At the MS2 level, γ-iron disilicide shows a computed bandgap of 0.00 eV. In the lab, FeSi2 (β, Cmce) shows a band gap of 0.85 eV (direct).
At the DFT-PBEsol level, Cu3SbS4 (#215) shows an average DOS within approximately ±0.4 eV of the Fermi level of 0.362 states/eV per atom.